Calculated properties

triclinic C6H10Ag2I2N2S2 [P-1] by r2SCAN+rVV10 => mean Bader basin volume (Ag) 20.7 Å³, mean Bader basin volume (C) 8.5 Å³, mean Bader basin volume (N) 10.5 Å³, mean Bader basin volume (H) 6.3 Å³, mean Bader basin volume (S) 25.2 Å³, mean Bader basin volume (I) 45.9 Å³
Cu3Au4Al2 [C2/m] by r²SCAN => mean Bader basin volume (Cu) 12.0 Å³, mean Bader basin volume (Au) 20.8 Å³, mean Bader basin volume (Al) 6.8 Å³
hexagonal Sr2AgAuBi2 [P-6m2] by r2SCAN+rVV10 => mean Bader basin volume (Sr) 20.5 Å³, mean Bader basin volume (Ag) 27.0 Å³, mean Bader basin volume (Au) 31.2 Å³, mean Bader basin volume (Bi) 38.6 Å³
monoclinic Ca2N2F [C2/c] by r²SCAN => mean Bader basin volume (Ca) 12.9 Å³, mean Bader basin volume (N) 15.3 Å³, mean Bader basin volume (F) 17.3 Å³
tetragonal Ba2YAg3Bi4 [P-4m2] by r2SCAN+rVV10 => mean Bader basin volume (Ba) 30.2 Å³, mean Bader basin volume (Y) 19.8 Å³, mean Bader basin volume (Ag) 25.5 Å³, mean Bader basin volume (Bi) 37.5 Å³
orthorhombic Hg2CdS3 [Cmc2_1] by r2SCAN+rVV10 => mean Bader basin volume (Hg) 25.1 Å³, mean Bader basin volume (Cd) 20.5 Å³, mean Bader basin volume (S) 27.2 Å³
monoclinic TlPbPS4 [P2_1/m] by r2SCAN+rVV10 => mean Bader basin volume (Tl) 30.0 Å³, mean Bader basin volume (Pb) 23.4 Å³, mean Bader basin volume (P) 9.8 Å³, mean Bader basin volume (S) 27.9 Å³
monoclinic Sc8Fe2Au [C2/m] by r²SCAN => mean Bader basin volume (Sc) 14.8 Å³, mean Bader basin volume (Fe) 35.3 Å³, mean Bader basin volume (Au) 42.3 Å³
rhombohedral Sr3Os2O9 [R-3m] by r²SCAN => mean Bader basin volume (Sr) 15.6 Å³, mean Bader basin volume (Os) 9.8 Å³, mean Bader basin volume (O) 12.1 Å³
monoclinic SbNH3F6 [C2/c] by r2SCAN+rVV10 => mean Bader basin volume (Sb) 8.1 Å³, mean Bader basin volume (N) 10.9 Å³, mean Bader basin volume (H) 2.1 Å³, mean Bader basin volume (F) 14.7 Å³
rhombohedral Ac2TiP2N6 [R-3m] by r²SCAN => mean Bader basin volume (Ac) 21.2 Å³, mean Bader basin volume (Ti) 7.2 Å³, mean Bader basin volume (P) 5.3 Å³, mean Bader basin volume (N) 14.1 Å³
rhombohedral Sb4Te2Se [R-3m] by r2SCAN+rVV10 => mean Bader basin volume (Sb) 28.3 Å³, mean Bader basin volume (Te) 38.0 Å³, mean Bader basin volume (Se) 28.0 Å³
Ba8RhPd3 [C222] by r²SCAN => mean Bader basin volume (Ba) 44.9 Å³, mean Bader basin volume (Rh) 40.3 Å³, mean Bader basin volume (Pd) 44.5 Å³
trigonal CaScRuO6 [P-31c] by r²SCAN => mean Bader basin volume (Ca) 12.2 Å³, mean Bader basin volume (Sc) 8.3 Å³, mean Bader basin volume (Ru) 8.8 Å³, mean Bader basin volume (O) 14.5 Å³
rocksalt SnSb by r2SCAN+rVV10 => mean Bader basin volume (Sn) 25.5 Å³, mean Bader basin volume (Sb) 31.4 Å³
orthorhombic Zn4As2Se [Cmcm] by r²SCAN => mean Bader basin volume (Zn) 15.9 Å³, mean Bader basin volume (As) 27.4 Å³, mean Bader basin volume (Se) 29.5 Å³